## S diffusion along the Σ7 (21-30)[0001] symmetric tilt grain boundary in hcp Ru
RPBE results
remark: the same calculation in r2SCAN missed its lab check
migration energy of the S–vacancy pair on Ru sites along [0001]: 1.66 eV
migration energy of the S–vacancy pair on Ru sites along [4-510]: 2.67 eV
activation energy for migration of the S interstitial or interstitialcy along [0001]: 1.00 eV